Computed values

DFT (PBE) gives the (112̄0) surface of NiCoRuGe₆ in #156 (4.1 Å slab) an electronic density of states near the Fermi level (within about 0.2 eV) of 0.613 states/eV per atom.